First-principles data

With DSH, we obtain for SrAl2S4 (space group I422) (+1.6% biaxial strain in the (110) plane) a calculated band gap of 5.8 eV.

Calculations on BaPtSi3 (space group I4mm) with r2SCAN meta-GGA yield a density of states within about 0.2 eV of the Fermi level of 0.315 states/eV per atom.

Calculations on Cs2KRbPt2C4 (space group Cm) (-3% (010) biaxial strain) with HSE06 hybrid DFT (remark: without LO-TO splitting) yield a highest zone-center phonon frequency of 1987 cm-1.

Calculations on In3AlAs2Sb2 (space group P3m1) with DFT-LDA yield an elastic constant C44 of 20.58 GPa, a Poisson's ratio (Hill average) of 0.302, a Vickers hardness (empirical estimate) of 3.694 GPa, a longitudinal speed of sound in a polycrystal of 3.984 km/s, a transverse speed of sound in a polycrystal of 2.122 km/s and an elastic Debye temperature of 229.2 K.

Calculations on NaAl2S3I (space group Cm) with r2SCAN meta-GGA yield a lattice constant a of 12.49 Å, a lattice constant b of 3.753 Å, a lattice constant c of 7.976 Å, a density of 2.680 g/cm³, a mean distance to the nearest neighbour of 2.361 Å and a β of the conventional cell of 96.09 °.

Calculations on AgBiOTe (space group P4/nmm) with DFT (PBEsol) yield a density of states within about 0.2 eV of the Fermi level of 0.053 states/eV per atom.

With TM, we obtain for HfCoCuSi2 (space group I-4m2) (cell parameters taken from HfRhCuSi2) a density of states within about 0.2 eV of the Fermi level of 0.661 states/eV per atom.

With r2SCAN+D3(BJ), we obtain for Pd3TeS3Se2 (space group P3m1) a density of states within about 0.2 eV of the Fermi level of 0.368 states/eV per atom.

With HSE06 hybrid DFT, we obtain for WRh (space group Pmma) (-1.2% (010) biaxial strain) a density of states within about 0.2 eV of the Fermi level of 0.543 states/eV per atom, a mean Fermi velocity of 6.187 10⁵ m/s and a mean in-plane stress, positive in tension of -8.496 GPa.

Calculations on InPO4 (space group I41/amd) with MS2 yield a formation energy of -2.1 eV/atom.

With HSE06 hybrid DFT, we obtain for LiInS (space group Cmcm) a mean electron effective mass of 0.13 m_e.

With HSE06 hybrid DFT, we obtain for In4Se5S (space group Pm) a calculated band gap of 1.6 eV.

Calculations on NbHf2SiC4 (space group P3m1) with r2SCAN+D3(BJ) yield a density of states within about 0.2 eV of the Fermi level of 0.401 states/eV per atom.

Calculations on Mg2Pt3Si (space group R-3m) with DFT (PBEsol) yield a density of states within about 0.2 eV of the Fermi level of 0.259 states/eV per atom, a shear modulus (Hill average) of 74.20 GPa, a Young's modulus (Hill average) of 194.0 GPa, an elastic constant C11 of 298.7 GPa, an elastic constant C12 of 105.3 GPa and an elastic constant C13 of 97.14 GPa.

With HSE12, we obtain for CdPt5Sb (space group P4/mmm) a lowest optical phonon at the zone centre (negative if imaginary) of 71.98 cm⁻¹.

Calculations on In4AlAs3Sb2 (space group R3m) (+0.75% (0001) biaxial strain) with DFT (PBEsol) yield a calculated band gap of 0.0 eV.

With HSE12, we obtain for SnGe3 (space group R-3m) ([11-20] axis strained uniaxially by +2%) a volume of 26 Å³/atom.

With HSE06+BSE, we obtain for H3F2 (space group P1) (under an applied pressure of 6 GPa) a binding energy of the lowest direct exciton of 2.098 eV, an energy of the lowest bright exciton of 8.798 eV and a refractive index at 589 nm with excitons of 1.435.

With HSEsol, we obtain for Al2B3P5 (space group Imm2) a calculated smallest direct gap of 0.818 eV.

With HSE06+D3, we obtain for AlS (space group Fmm2) a volume of 22 Å³/atom.

With HSE06 hybrid DFT, we obtain for 4H-Ge (space group P63/mmc) (started as P63/mmc) (remark: doubtful: it includes the strain energy of another functional's geometry) an energy relative to the diamond structure of 6.58 meV/atom.

Calculations on Al3BAs3Sb (space group P3m1) with DFT (PBEsol) yield a shear modulus (Hill average) of 32.97 GPa, a Young's modulus (Hill average) of 85.52 GPa, an elastic constant C11 of 104.2 GPa, an elastic constant C12 of 50.02 GPa, an elastic constant C13 of 40.42 GPa and an elastic constant C33 of 171.3 GPa.

Calculations on Ga3InAs2Sb2 (space group Pmm2) with mBEEF yield a volume of 27 Å³/atom.

Calculations on AlBAs2 (space group P-4m2) (-1% (001) biaxial strain) with RS-DDH yield a calculated band gap of 1.1 eV.